Simulation summary

With DFT-PBEsol, we obtain for the (100) surface of ScNbSi in I4/mmm (5.7 Å film) an E_surf of 2.11 J m⁻².

With r2SCAN+rVV10, we obtain for the ReCr2O6 (100) surface in P42/mnm, #136 (6.7 Å thick layer) (remark: doubtful: it includes the strain energy of another functional's geometry) an E_surf of 1.96 J m⁻².

Calculations on the (101) surface of Sc3Co2Zn in P4/mmm (8.9 Å film) with mBEEF (remark: doubtful: it includes the strain energy of another functional's geometry) yield an E_surf of 1.95 J m⁻².

With MACE-MPA-0 (machine-learned potential), we obtain for the KCl3 (001) surface in P-1, #2 (15.2 Å thick layer) an E_surf of 0.01 J m⁻².

Calculations on the Gd2Ge2O7 (110) surface in C2/m, #12 (5.5 Å thick layer) with r2SCAN+SOC (remark: doubtful: it includes the strain energy of another functional's geometry) yield an E_surf of 1.08 J m⁻².

With DFT-HSE06, we obtain for the (001) surface of Cr3C in Pnma (11.2 Å film) (remark: doubtful: it includes the strain energy of another functional's geometry) an E_surf of 2.98 J m⁻².

With DFT-HSE06, we obtain for the TiVZn4 (110) surface in P4/mmm, #123 (5.8 Å thick layer) (remark: doubtful: it includes the strain energy of another functional's geometry) an E_surf of 1.67 J m⁻².

With DFT (LDA), we obtain for the CoCuSn2 (10-10) surface in P-3m1, #164 (13.8 Å thick layer) (remark: doubtful: it includes the strain energy of another functional's geometry) an E_surf of 1.47 J m⁻².

Calculations on the BeZnSn2As4 (100) surface in I-4, #82 (8.6 Å thick layer) with DFT-PBEsol yield an E_surf of 0.83 J m⁻².

With PET-OMat-S (machine-learned potential), we obtain for the Cr4SnS8 (001) surface in F-43m, #216 (10.0 Å thick layer) an E_surf of 0.23 J m⁻².

With DFT-r2SCAN, we obtain for the AuZn5 (010) surface in P21/m, #11 (12.0 Å thick layer) an E_surf of 1.05 J m⁻².

Calculations on the (100) surface of Sc4CNO2 in I4/mmm (9.0 Å film) with SevenNet-0 (machine-learned potential) yield an E_surf of 1.00 J m⁻².

With HSE12s, we obtain for the RhPt3 (100) surface in I4/mmm, #139 (7.8 Å thick layer) (remark: doubtful: it includes the strain energy of another functional's geometry) an E_surf of 2.10 J m⁻².

With DFT-PBEsol, we obtain for the HfTiAsP (11-20) surface in P-3m1, #164 (7.2 Å thick layer) an E_surf of 1.86 J m⁻².

With DFT-PBEsol, we obtain for the (101) surface of Zr4NbGa3 in I4/mcm (11.7 Å film) an E_surf of 1.99 J m⁻².

Calculations on the AlBN2 (100) surface in P-4m2, #115 (9.8 Å thick layer) with DFT-PBEsol yield an E_surf of 2.02 J m⁻².